Calculated properties

monoclinic HfO2 (P21/c), Zr on Hf's site next to interstitial Cu, charge -1, atom: O with 1 Cu at 2.02 Å, 2 Hf at 2.08 to 2.15 Å, 1 Zr at 2.17 Å and 1 O at 2.55 Å, 2.0 Å from the defect by PBEsol ΔSCF on r2SCAN geometries (remark: such values missed their lab check) → O 1s XPS chemical shift vs. the equivalent site in the defect-free crystal -0.34 eV, ΔEB(O 1s) relative to the perfect-crystal O site average -0.57 eV